gas-phase ion-pair formation e⁻ + Si(NH2)(NMe2) → Si(NH2)⁺ + NMe2⁻ + e⁻
functional: ωB97M-V//ωB97X-D3(BJ)
remark: not checked against measurements
0 K thermochemical limit for the reaction: 9.94 eV

the gas-phase reaction AlCl2(OMe) → AlHCl2 + HCHO
functional: transition-state theory on ωB97M(2)//PBE0-D3(BJ)
remark: not checked against measurements; the saddle lies below the separated products
log10 k_uni (s⁻¹) in the high-pressure limit at 200 °C: -7.5
log10 k_uni (s⁻¹) in the high-pressure limit at 300 °C: -3.9
log10 k_uni (s⁻¹) in the high-pressure limit at 400 °C: -1.3